{"formula": "cubic Mn2TiSb", "sg": "No. 225", "case": "(110) surface plane, 8.5 Å thick", "xc": "BEEF-vdW", "remark": "doubtful", "total magnetic moment per atom [μB/atom]": 0.55}
{"formula": "Ru5W", "case": "(10-10)-oriented film, t_film ≈ 8 Å, surface ∥ parent {11-20}_hex, Co replacing the outermost Ru", "xc": "DFT-PBEsol", "total magnetic moment per atom [μB/atom]": 0.62}
{"formula": "Co4AlB", "sg": "I422", "xc": "OFR2", "total magnetic moment per atom [μB/atom]": 0.82}
{"formula": "Ni2Si (dinickel silicide)", "case": "(100)-oriented film, t ≈ 8 Å, outermost Ni atoms replaced with Co", "xc": "DFT-PBEsol", "total magnetic moment per atom [μB/atom]": 0.10}